Calculated properties

[r2SCAN] intermetallic Mg4Pd2AgAu (R-3m, #166): N_4d(E_F) of Pd in states/(eV·Pd atom) = 0.16, N_4d(E_F) of Ag in states/(eV·Ag atom) = 0.034, N_5d(E_F) of Au in states/(eV·Au atom) = 0.057